- single adatom of Hf on a one-layer-thick WSe₂ sheet: r2SCAN+rVV10 (remark: this method missed its lab check on metal adatoms; one such structure, met by chance) adsorption energy referenced to the free atom, for the incorporated or reconstructed state -4.189 eV
- lone Rh adatom at a step of Al(100) whose edge runs along a close-packed row: r2SCAN+rVV10 (remark: this method missed its lab check on metal adatoms; one such structure, met by chance) adsorption energy referenced to the free atom, for the incorporated or reconstructed state -6.981 eV